| Compound | Case | Method | Remark | Quadrupole coupling C_Q of ¹¹⁵In [MHz] |
|---|---|---|---|---|
| reduced-density amorphous InGaZnO4 (ρ = 5.53 g cm⁻³) | In atom (bonded to 5 O at 2.11 to 2.18 Å), defect-free quenched configuration #8 | HSE06 on r2SCAN geometries | such values missed their lab check, which had only other elements; a learned potential made the glass | 258 |